Calculated properties

[HSE06 (relaxed in HSE06)] one Cl atom replacing one O atom in amorphous In-Ga-Zn oxide (In:Ga:Zn atomic ratio 2:1:2), original O-site coordination: 1 Ga + 3 In at 1.82, 2.17, 2.27 and 2.31 Å, respectively (remark: a learned potential made the glass; not checked against measurements; one site in one model): ΔE for filling V_O with ½Cl2 (q = 0 → +1, E_F = E_CBM, negative if favorable) = -1.43 eV, ΔE for filling V_O with ½Cl2 (q = +2 → +1, E_F = E_CBM, negative if favorable) = -1.50 eV
[HISS] chlorine substituting for oxygen in amorphous InGaZnO4 with a low density of 4.75 g/cm³, on a fourfold-coordinated O site with Zn (1.95, 2.00, 2.05 Å) and In (2.06 Å) neighbors in the pristine host (remark: a learned potential made the glass; not checked against measurements; one site in one model; includes a lasting rearrangement of the glass): ΔE for filling V_O with ½Cl2 (q = 0 → +1, E_F = E_CBM, negative if favorable) = -2.14 eV
[DD-PBE0] one Cl atom replacing one O atom in amorphous In-Ga-Zn oxide (In:Ga:Zn atomic ratio 1:1:2), O position, pre-defect bond distances (Å): 1.98 (Zn), 2.11 (In), 2.13 (Zn), 2.21 (In) (remark: a learned potential made the glass; not checked against measurements; one site in one model; includes a lasting rearrangement of the glass): ΔE for filling V_O with ½Cl2 (q = +2 → +1, E_F = E_CBM, negative if favorable) = -2.56 eV
[DFT-r2SCAN] Cl on O's site in amorphous Ga-Zn oxide (Ga:Zn = 2:1), mean over sites (remark: a learned potential made the glass; not checked against measurements): ΔE for filling V_O with ½Cl2 (q = 0 → +1, E_F = E_CBM, negative if favorable) = -1.95 eV, ΔE for filling V_O with ½Cl2 (q = +2 → +1, E_F = E_CBM, negative if favorable) = -2.44 eV
[DD-PBE0] one Cl atom replacing one O atom in amorphous In-Ga-Zn oxide (In:Ga:Zn atomic ratio 2:1:1), at an O position whose bonds measured 1.83 and 1.84 Å to Ga and 2.03 Å to Zn before the defect was introduced (remark: a learned potential made the glass; not checked against measurements; one site in one model): ΔE for filling V_O with ½Cl2 (q = 0 → +1, E_F = E_CBM, negative if favorable) = -1.32 eV, ΔE for filling V_O with ½Cl2 (q = +2 → +1, E_F = E_CBM, negative if favorable) = -1.26 eV
[HISS] one F atom replacing one O atom in amorphous In-Ga-Zn oxide (In:Ga:Zn atomic ratio 1:3:2), at the oxygen site whose three bonds to gallium measured 1.85, 1.87 and 1.89 Å before defect formation (remark: a learned potential made the glass; not checked against measurements; one site in one model): ΔE for filling V_O with ½F2 (q = 0 → +1, E_F = E_CBM, negative if favorable) = -3.73 eV, ΔE for filling V_O with ½F2 (q = +2 → +1, E_F = E_CBM, negative if favorable) = -4.00 eV
[DFT-r2SCAN] F on O's site in amorphous Ga-Zn oxide (Ga:Zn = 1:1), at an O site originally bonded to Ga at 1.86 Å, Ga at 1.87 Å, Zn at 1.93 Å (remark: a learned potential made the glass; not checked against measurements; one site in one model): ΔE for filling V_O with ½F2 (q = 0 → +1, E_F = E_CBM, negative if favorable) = -4.13 eV, ΔE for filling V_O with ½F2 (q = +2 → +1, E_F = E_CBM, negative if favorable) = -4.91 eV
[DFT-r2SCAN] amorphous indium zinc oxide (1:2 In:Zn) with one O replaced by F, on a fourfold-coordinated O site with Zn (1.92, 1.99, 2.08 Å) and In (2.10 Å) neighbors in the pristine host (remark: a learned potential made the glass; not checked against measurements; one site in one model): ΔE for filling V_O with ½F2 (q = +2 → +1, E_F = E_CBM, negative if favorable) = -3.59 eV